First-principles data

harmonic transition-state theory on optB88-vdW//rev-vdW-DF2 gives the decomposition of Al(C2H5)3* to Al(C2H5)2* + C2H5* on C2H5-covered Al/Sc-terminated Al3Sc(111) at 5.2 C2H5/nm² (slab area 1.16 × 10⁻¹⁴ cm² per cell) (remark: the same calculation in rev-vdW-DF2 missed its lab check on clean surfaces' barriers; the layer rearranges into a higher form than its reference, and a lower one may exist; may be too fast, as any rise to the separated fragments isn't counted) a log10 of the forward rate constant in s⁻¹ (200 °C) of -12.5, a log10 of the forward rate constant in s⁻¹ (300 °C) of -8.6, a log10 of the forward rate constant in s⁻¹ (400 °C) of -5.9 and a log10 of the reaction probability per collision from the gas (300 °C, if the layer doesn't block it) of -19.0.
r2SCAN on HSE06 geometries predicts that an Al-for-Si substitution adjacent to a F-for-O substitution in zirconium(IV) silicate (space group I41/amd, #141) (charge -1, spin 1/2, about Cs symmetry, nucleus: Al with 3 O at 1.70 to 1.71 Å and 1 F at 1.74 Å, part of the defect, 3.86 Å from the atom with the most spin) has a net spin on the atom (in its Voronoi cell) of 0.001 electrons.
HSE06 hybrid DFT gives a Ga vacancy near the interface of Al2O3 on As-terminated In0.5Ga0.5As(001) (2.4 Å into the In0.5Ga0.5As from interface 1, the upper As-terminated (001) face of In0.5Ga0.5As against Al2O3, at a site bonded to 4 As) (remark: one site in one model; one charge is only metastable; includes a wider rearrangement of the stack; not converged with the cell's size; this method missed its lab check; includes rebonding) a mass-weighted displacement ΔQ between the charge states (-1/-3) of 32.8 amu^½ Å.
PBEsol ΔSCF on r2SCAN+rVV10 geometries predicts that an O atom (bonded to H and C) of intact adsorbed phenol on adsorbate-free Si(100) with buckled Si-Si dimers in a p(2×2) arrangement (at a coverage of 0.85/nm²) has a core-level O 1s binding energy (from the vacuum level of the adsorbate-free surface, calibrated to one measured line) of 538.31 eV.
LC-ωPBE-D3(BJ)/SMD//B3LYP-D4 predicts that the SiH2(OH)-H + CH3CO3H reaction (Si–H oxidation, aqueous) (3 extra explicit H2O, [etchant] = 1 M, multistep oxidation pathway) (remark: this method missed its lab check) has a Gibbs energy barrier at 25 °C (largest rise from the reactants or any minimum reached first) of 114.8 kJ/mol and a log10 of the Eyring rate per bond in s⁻¹ (25 °C, 1 mol/L of etchant) of -7.3.
ωB97M-V/SMD//B3LYP-D4 gives H3PO4-assisted hydrolysis of the Si–O bond in the SiGe cluster model SiH2(GeH3)-OH in aqueous solution (3 additional explicit H₂O, etchant at 1 mol L⁻¹, associative reaction path) (remark: this method missed its lab check; in ωB97M-V/SMD it lies below a neighboring minimum, so is no barrier from that side) a Gibbs energy of the first transition state relative to the separated reactants (Si-O forms and H transfer, 25 °C) of 48.4 kJ/mol and a Gibbs energy of the second transition state relative to the separated reactants (Si-O breaks and H transfer, 25 °C) of 52.3 kJ/mol.
DFT (PBEsol) predicts that the band of the torsion of OH bonded to Si (one mode per cell) at the reacting site before the step O-HfBr3* + H → O-HfBr2* + HBr (earlier: HfBr4 binds at O-H and loses Br as HBr) on α-cristobalite SiO2(101) with a single-silanol density of 4.9 nm⁻² (computational cell 1.6 nm² in area) (remark: not checked against measurements; rough, from few k-points) has an infrared intensity (per cell, summed over both in-plane directions) of 98 km/mol.
RPBE-D3(0) on r2SCAN+rVV10 geometries gives one N2 molecule on suspended single-layer hexagonal BN containing a triangular four-atom vacancy, one N and its three neighbours removed, with 6 edge atoms each passivated by a single H (remark: r2SCAN+rVV10 missed its lab check on the few such cases measured; partly strain, at r2SCAN+rVV10's lattice constant) an energy relative to the free gas (at the transition state for passing through) of 1.33 eV and a barrier to pass through the sheet from its physisorption well of 1.49 eV.
ωB97M-V/SMD//B3LYP-D4 predicts that the oxidative attack of H2O2 on the Si–Si bond of the SiGe model cluster Si(OH)3-Si(SiH3)2GeH3 in aqueous solution (3 extra explicit H2O, [etchant] = 1 M, multistep oxidation pathway) (remark: this method missed its lab check; in ωB97M-V/SMD it lies below a neighboring minimum, so is no barrier from that side) has a Gibbs energy of the first transition state relative to the separated reactants (Si-O forms and H transfer, 25 °C) of 69.6 kJ/mol.
r2SCAN+rVV10 gives the band of the C-H stretch of CH3 bonded to N (the higher in wavenumber of 2 such; one mode per cell) at the reacting site after the step SiMe3(NMe2) → SiMe3* + NMe2* on bare (-111) surface of monoclinic ZrO2 (computational cell 1.3 nm² in area) (remark: such values missed their lab check in r2SCAN+rVV10; the product may have lower forms) a harmonic wavenumber of 2999 cm-1, an anharmonic wavenumber (Morse estimate) of 2868 cm-1 and a harmonic wavenumber with D in place of H of 2185 cm-1.
HISS predicts that interstitial hydrogen in amorphous gallium tin zinc oxide (Ga:Sn:Zn = 1:2:4) (averaged across sites, EF at the CBM, relative to half the H2 energy) (remark: a learned potential made the glass; not checked against measurements) has a formation energy (charge +1) of -0.49 eV, a formation energy (charge -1) of -0.40 eV and a formation energy (charge -1, counting only the hydride at -1) of 0.55 eV.
rev-vdW-DF2 gives the TS geometry for migration of atomic hydrogen into the NiSi(010) surface terminated by both Ni and Si (axes b < a < c, the most weakly bound atom of an adsorbed layer of 10.4 H atoms/nm² (6 per cell), with the others left on the surface, between its most stable site up to 2.15 Å deep and that 2.15 to 4.3 Å deep) a height of H above the clean surface's top atoms of -2.46 Å, a distance from H to the nearest Ni of 1.55 Å, a distance from H to the nearest Si of 1.92 Å, a distance from H to the nearest other H of the layer of 4.46 Å and a Bader charge of H of -0.29 e.
RPBE-D3//r2SCAN+rVV10 gives PH3 on the SrO-terminated, hydroxylated tetragonal SrTiO3(001) surface (3.3 nm⁻² OH bridging two Sr atoms, 3.3 nm⁻² lattice OH) (coverage 0.83 × 10¹⁴ cm⁻², molecular state) (remark: not checked against measurements; the real surface's reconstruction is left out; the surface is metastable, as it has a lower form) an adsorption energy (negative if bound) of -0.40 eV.
harmonic transition-state theory on optB88-vdW//rev-vdW-DF2 predicts that O3* → O2* + O* on Rh(111) already carrying 9.9 × 10¹⁴ CO/cm² (slab area 1.01 × 10⁻¹⁴ cm² per cell) (remark: the same calculation in rev-vdW-DF2 missed its lab check on clean surfaces' barriers) has a log10 of the backward rate constant in s⁻¹ (300 °C, per site at unit coverages) of -3.3 and a log10 of the reaction probability per collision from the gas (300 °C, if the layer doesn't block it) of 0.0.
HSE06 ΔSCF on r2SCAN geometries predicts that a S-for-C substitution adjacent to a vanadium-for-Si substitution in 4H-carborundum (4H polytype, charge +3, on the C site with 4 Si at 1.89 Å and the Si site with 4 C at 1.88 to 1.89 Å, atom: S with 3 Si at 2.20 Å and 1 V at 2.47 Å, part of the defect) (remark: such values missed their lab check, which had only other elements) has a core-level S 2p binding-energy shift (relative to S on C's site at charge +2) of -0.08 eV.
HSE06 hybrid DFT gives a Si atom (bonded to 2 N at 1.81 to 1.85 Å and 2 Si at 2.25 to 2.32 Å; 1.1 Å from the defect's centre; 3.7 Å into the amorphous Si3N4 from the interface at the N face (000-1) of Al0.25Ga0.75N) at an N vacancy (charge -1; 3.7 Å into the amorphous Si3N4 from the interface at the N face (000-1) of Al0.25Ga0.75N) in a stack of Si3N4/Al0.25Ga0.75N stack with interfaces on the polar Al0.25Ga0.75N faces (remark: one small model of the interface) an intrinsic-atomic-orbital (IAO) charge of Si (ground state) of 0.63 e.
HSE06 on r2SCAN geometries predicts that an O atom (bonded to 4 Zn; 3.03 Å from the defect) at interstitial H (charge +1; as a hydroxyl; nearest metals Zn at 2.2 Å, Zn at 2.3 Å, Zn at 2.5 Å, Zn at 2.8 Å and Zn at 2.9 Å) in amorphous In-Zn-O with In:Zn = 1:5 (remark: such values missed their lab check; a learned potential made the glass) has a quadrupole coupling C_Q of ¹⁷O of 3.21 MHz.
LC-ωPBE-D3(BJ)/SMD//B3LYP-D4 gives NH3-assisted hydrolysis of the Si–O bond in the SiO2 cluster model Si(OSiH3)3-OH in aqueous solution (3 additional explicit H₂O, etchant at 1 mol L⁻¹, associative reaction path) (remark: this method missed its lab check) a Gibbs energy of the product complex relative to the separated reactants (25 °C) of 12.0 kJ/mol.
optB88-vdW//rev-vdW-DF2 gives the reaction SiN(CH3)2* → N(CH3)2* + Si* on Ru/Si-terminated CsCl-type RuSi(110) precovered with 14.4 Si per nm² (0.97 nm² cell) (remark: the same calculation in rev-vdW-DF2 missed its lab check on clean surfaces' barriers; the surface itself rearranges) an activation barrier from the adsorbed reactant of 1.03 eV and an energy of the transition state less that on the clean surface, both relative to the gas of 0.43 eV.
rev-vdW-DF2 gives adsorbed F atom on the Si-terminated (110) surface of Mo3Si carrying 14.8 preadsorbed Si per nm² (slab area 1.35 × 10⁻¹⁴ cm² per cell) (remark: the surface itself rearranges; the layer rearranges into a higher form than its reference, and a lower one may exist; an adsorbed state may be short-lived; the layer has a lower arrangement that the search missed) a shortest bond from adsorbate F to surface Si of 1.62 Å.
r2SCAN meta-GGA gives a Re substitutional in cubic diamond (carbon) (M_tot = 1 μ_B at q = 0, M_tot = 0 μ_B at q = -1) (remark: this method missed its lab check) a transition level above valence band (0/-1) of 2.66 eV and a transition level below conduction band (0/-1) of 1.69 eV.
r2SCAN meta-GGA predicts that Ir on In's site in bixbyite In2O3 (space group Ia-3) (on the In site with 6 O neighbours at a mean 2.18 Å, net spin 3 μB at charge +3 and 2 μB at charge +2) (remark: one charge would lose its carrier to a band; the host itself traps this carrier about as well; this method missed its lab check) has a transition level above valence band (+3/+2) of -0.03 eV and a transition level below conduction band (+3/+2) of 1.70 eV.
HSE06 on r2SCAN geometries predicts that an O atom (bonded to 1 In and 2 Ga; 3.69 Å from the defect) at interstitial H (charge +1; as a hydroxyl; nearest metals In at 2.4 Å, Zn at 2.6 Å, In at 2.6 Å, In at 2.9 Å and Ga at 3.0 Å) in In-Ga-Zn oxide (amorphous, 3:1:1 metal atomic ratio) (remark: such values missed their lab check; a learned potential made the glass; the sign means little, as η is near 1) has a quadrupole coupling C_Q of ¹⁷O of 5.06 MHz.
r2SCAN ΔSCF gives an O atom (neighbours Zn at 1.98 Å (which has 4 O), Zn at 1.98 Å (4 O), Zn at 2.00 Å (4 O), Zn at 2.04 Å (4 O); 2.73 Å from the defect) at an O vacancy holding one H (charge +1; as H on metal; the missing O was bonded to 5 Zn; nearest metals Zn at 1.9 Å, Zn at 2.3 Å, Zn at 2.3 Å, Zn at 2.4 Å and Zn at 2.7 Å) in amorphous Ga-Zn-O with Ga:Zn = 1:5 (remark: not checked against measurements; a learned potential made the glass; without the cell's charged background, about 0.2 eV higher per unit of positive charge) a core-level O 1s binding-energy shift (relative to its element's mean in the defect-free film) of 0.21 eV.